Simulation summary

PBE+D3(BJ) gives Sn3ZnO4 (Pmm2) a formation energy from the elements of -1.3 eV per atom.
SevenNet-l3i5+D3(BJ) (machine-learned potential) gives an isolated sheet of SnSb2Se2Te2 (R3m, no. 160) (1-layer) a formation energy from the elements of -0.2 eV per atom.
PBEsol gives InGaTe2 (I222) a formation energy from the elements of -0.2 eV per atom.
rev-vdW-DF2 gives an isolated sheet of Ga4TeSeS2 (Cm, no. 8) (1-layer) a formation energy from the elements of -0.5 eV per atom.